formula, method, net moment [μB per atom], observed
bcc iron, optB88-vdW, 2.1, saturation moment per atom = 2.22 μB (ground state)